First-principles data

| Compound | Symmetry | Case | measured | Functional | Remark | Result |
|---|---|---|---|---|---|---|
| α-cristobalite SiO2 | P41212 | (001) surface, 5.3 Å film | SiO2 (amorphous): mean surface energy 0.259 J/m² (296 K, surface enthalpy, dried precipitated silica gel, heat of solution calorimetry) | RPBE | doubtful: it includes the strain energy of another functional's geometry | specific surface energy 1.82 J/m^2 |
| trigonal ordered HfS0.5SeTe0.5 | #156 | biaxially strained by +1.2% in the ordered crystal's own (0001) plane | - | LAK | - | near-Fermi-level density of states (DOS, window half-width ≈ 0.4 eV) 0.123 states/eV per atom |
| orthorhombic CuAlSnO4 | #74 | - | - | SevenNet-0 (machine-learned potential) | - | mean atomic volume 11.4 A^3/atom |
| (101) tetragonal Co2B surface | #140 | 4.8 Å thick film | - | PBE | - | near-Fermi-level density of states (DOS, window half-width ≈ 0.2 eV) 1.244 states/eV per atom; spin polarization ratio near the Fermi energy -65.54 %; maximum local spin moment 1.190 μ_B |